| Crystal | Space group | Case | Theory | Average electronic part of the relative permittivity | n_avg (long-wavelength limit, mean over directions) |
|---|---|---|---|---|---|
| NiO₆SrTe | No. 149 | +2.4% biaxial strain in the (0001) plane | PBEsol+U | 5.538 | 2.353 |